DFT results

Mo(PhMe)2/N$_2$H$_4$ thermal ALD process for Mo on Mo(110), doses: 10 Pa for 2 s then 100 Pa for 10 s, with 5 s purges by a mean-field microkinetic model on rev-vdW-DF2 (worse than guessing on published processes) (remark: this model missed its lab check; the model has no sink for the precursor's carbon, so any that stays limits growth; saturation is unsure, as dense layers rebuild the surface; no growth of Mo, with solid MoN favoured; that may be false, as this functional puts deposition too far uphill; not yet steady; the lack of growth may be false, as a ligand can't leave in the model) → net Mo growth per cycle at 100 °C 0.00 atoms/nm²
bixbyite diindium trioxide, Tc-for-In substitution, lowest-energy configuration for each charge state by HSE06 (remark: the supercell may bias an open shell's anisotropy; not checked against measurements) → lowest principal elastic dipole moment at charge +1 and E$_F$ = E$_v$ (positive sign: defect expands the lattice) -5.8 eV, middle of the three eigenvalues of the elastic dipole P, charge state q = +1, Fermi level pinned at the VBM, P > 0 for expansion -5.8 eV, elastic dipole tensor, max. principal value (q = +1, E$_F$ at VBM, > 0 for expansion) -4.3 eV
low-cristobalite SiO$_2$(101) (single-silanol coverage: 4.9 nm⁻²), band of the Si-O stretch of O bonded to Hf and Si (one mode per cell) at the reacting site after the step O-H* + Hf(NEtMe)4 → O-Hf(NEtMe)3* + HNEtMe, in-plane cell area of 1.6 nm² by r2SCAN+rVV10 (remark: the product may have lower forms) → mean length of the bonds involved in the stretch 1.592 angstrom, axial component of the bond's Cartesian interatomic force constant 28.8 eV/Å², relative contribution of the named vibration to the band 26 %
beta-trisilicon tetranitride, Zn in an interstitial position, charge state +2, free-carrier scattering neglected, directionally averaged by r2SCAN + T-matrix and Boltzmann transport (remark: this method missed its lab check on dopants that give free carriers; the defect's scattering is probably a little low; this method makes the pure crystal's conductivity far too high; a defect's relative effect may be much too large; rough, as an atom is too loosely held to be harmonic) → defect density threshold for 10% suppression of κ$_{ph}$ at T = 300 K 1.2e+19 per cm³, defect density threshold for 50% suppression of κ$_{ph}$ at T = 300 K 2.1e+20 per cm³